DFT results

Ga1 P1 (F-43m), P primary knock-on atom (PKA), 4 Ga nearest neighbours, 144-atom supercell at 0 K, initial velocity ~3° from [110] and 33° from the vector to one of those neighbours, aimed to pass 0.2 Å from the P atom 3.9 Å ahead
functional: r²SCAN molecular dynamics
largest single-atom E_kin excluding the struck atom, following a recoil of 17.2 eV: 3.4 eV
largest single-atom E_kin excluding the struck atom, following a recoil of 18.8 eV: 3.6 eV
largest single-atom E_kin excluding the struck atom, following a recoil of 20.6 eV: 3.9 eV